- bare surface of amorphous InGaZnO4, band of the symmetric Zn-C stretch of CH3 bonded to two Zn (one mode per cell) at the reacting site after the step AlMe2* → AlMe* + Me* (earlier: AlMe3 monomer dissociates at its bond to Me), A_cell = 1.2 nm²: GGA-PBEsol (remark: one small patch, and a learned potential made the glass; the product may have lower forms) average length of the stretching bonds 2.061 Å